formula  symmetry  method  remark  structural energy difference relative to the P6422 form [meV atom⁻¹]
anatase TiO2  I41/amd  GFN1-xTB (tight binding)  -  -50.66
CO2  P4_2/mnm  PBEsol  -  740.4
niobium silicide NbSi2  P6/mmm  r²SCAN+rVV10  doubtful: it includes the strain energy of another functional's geometry  514.9
tungsten silicide WSi2  Fm-3m  PBEsol  doubtful: it includes the strain energy of another functional's geometry  853.6
α-quartz SiO2  -  PBE  -  -3.42
C40 TaSi2  P6_222  rSCAN  doubtful: it includes the strain energy of another functional's geometry  0.01